Computed values

1. LiBe5NOF12 in P1: r2SCAN+rVV10 volume 11.5 Å3/atom
2. CaLu3CO3 in I4132: DFT-r2SCAN lowest plasma energy Ep over electric-field directions 3.64 eV, second-largest principal plasma energy ħω_p as a fraction of the largest 1, integrated solar absorptance A_sol of an optically flat surface 57 %, daylight transmittance at a film thickness of 200 nm 6 %, LSPR quality factor −ε′/ε″ (λ = 555 nm) 0.00, optical reflectivity at a wavelength of 555 nm 10 %